Simulation summary

Task: estimate the optB88-vdW//r2SCAN+rVV10 result for dicarbonyl(cyclopentadienyl)(ethyl)ruthenium adsorbed on a full inhibitor layer of bis(dimethylamino)dimethylsilane (bound by SiMe2(NMe2)2 → SiC6H17N2* + ½ H2; 1.9 per nm²) on clean Ru(0001) (lateral cell area: 1.57 nm²) (remark: not checked against measurements).
Answer: molecular adsorption energy (negative if bound) -0.77 eV

Task: estimate the HSE06-D3(BJ)//r2SCAN+rVV10 result for MoCl5 adsorbed on a full inhibitor layer of benzotriazole (bound by benzotriazole + NH2* → C6H4N3* + NH3; 3.4 per nm²) on amorphous Si3N4 with 4.3 NH2 and 4.3 NH per 100 Å² of surface (lateral cell area: 1.16 nm²) (remark: not checked against measurements; one patch of a glass that a learned potential made; the slab has a lower form).
Answer: molecular adsorption energy (negative if bound) -0.83 eV

Task: estimate the r2SCAN+rVV10 result for Mo(CO)6 adsorbed on a full inhibitor layer of CF3COOH (bound by CF3COOH + OH* → C2O2F3* + H2O; 3.6 per nm²) on amorphous Al2O3 with 7.2×10¹⁴ OH/cm² (lateral cell area: 1.11 nm²) (remark: not checked against measurements; one patch of a glass that a learned potential made; the slab has a lower form).
Answer: molecular adsorption energy (negative if bound) -0.63 eV

Q: What does HSE06-D3(BJ)//r2SCAN+rVV10 give for aniline adsorbed on α-cristobalite SiO2(101) with 4.9 Si-H per nm² (1.63 nm² cell) (remark: not checked against measurements)?
A: The molecular adsorption energy (negative if bound) is -0.55 eV.

Task: estimate the r2SCAN+rVV10 result for tricarbonyl(trimethylenemethane)ruthenium adsorbed on a full inhibitor layer of acetic acid (bound by AcOH + OH* → C2H3O2* + H2O; 5.6 per nm²), less one molecule per cell, on Cu2O(100) with 5.6 bridging OH per 100 Å² (model for the native oxide on copper) (lateral cell area: 1.43 nm²) (remark: not checked against measurements).
Answer: molecular adsorption energy (negative if bound) -0.71 eV

Q: What does r2SCAN+rVV10 give for Si2Cl6 adsorbed on a full inhibitor layer of (dimethylamino)trimethylsilane (bound by SiMe3(NMe2) → SiC5H14N* + ½ H2; 2.0 per nm²), less one molecule per cell, on clean W(110) (lateral cell area: 1.48 nm²) (remark: not checked against measurements)?
A: The molecular adsorption energy (negative if bound) is -0.90 eV.

Q: What does r2SCAN+rVV10 give for bis(cyclopentadienyl)dimethylhafnium adsorbed on a full inhibitor layer of acetic acid (bound by AcOH + OH* → C2H3O2* + H2O; 6.7 per nm²), less one molecule per cell, on amorphous HfO2 with 6.7×10¹⁴ OH/cm² (lateral cell area: 1.19 nm²) (remark: not checked against measurements; one patch of a glass that a learned potential made)?
A: The molecular adsorption energy (negative if bound) is -0.74 eV.

Q: What does r2SCAN+rVV10 give for MoCl5 adsorbed on a full inhibitor layer of ethanol (bound by EtOH → C2H5O* + ½ H2; 4.7 per nm²) on clean Cu(111) (lateral cell area: 1.48 nm²) (remark: not checked against measurements; the inhibitors move aside, over an unknown barrier)?
A: The molecular adsorption energy (negative if bound) is -3.30 eV.

Task: estimate the r2SCAN+rVV10 result for tetrakis(dimethylamido)hafnium adsorbed on a full inhibitor layer of trimethoxy(propyl)silane (bound by Si(nPr)(OMe)3 + H* → SiC5H13O2* + CH4O; 1.8 per nm²), less one molecule per cell, on TiN(111) ending in a complete oxygen layer at the would-be nitrogen sites, with every third O atom bonded to H (lateral cell area: 1.62 nm²) (remark: not checked against measurements).
Answer: molecular adsorption energy (negative if bound) -1.02 eV

Task: estimate the rev-vdW-DF2//r2SCAN+rVV10 result for tricarbonyl(trimethylenemethane)ruthenium adsorbed on a full inhibitor layer of acetylacetone (enol) (bound by Hacac + OH* → C5H7O2* + H2O; 3.1 per nm²) on amorphous Ta2O5 with 4.7×10¹⁴ OH/cm² (lateral cell area: 1.27 nm²) (remark: not checked against measurements; one patch of a glass that a learned potential made; the slab has a lower form).
Answer: molecular adsorption energy (negative if bound) -0.63 eV

Task: estimate the optB88-vdW//r2SCAN+rVV10 result for bis(tert-butylimido)bis(dimethylamido)molybdenum adsorbed on a full inhibitor layer of butanethiol (bound by BuSH → C4H9S* + ½ H2; 5.9 per nm²), less one molecule per cell, on clean Mo(110) (lateral cell area: 1.54 nm²) (remark: not checked against measurements; its electronic state is in doubt).
Answer: molecular adsorption energy (negative if bound) -1.03 eV

Q: What does r2SCAN+rVV10 give for bis(ethylcyclopentadienyl)ruthenium adsorbed on a full inhibitor layer of aniline (bound by aniline + OH* → C6H6N* + H2O; 2.7 per nm²) on amorphous TiO2 with 4.1 OH per nm² (1.46 nm² cell) (remark: not checked against measurements; one patch of a glass that a learned potential made)?
A: The molecular adsorption energy (negative if bound) is -1.10 eV.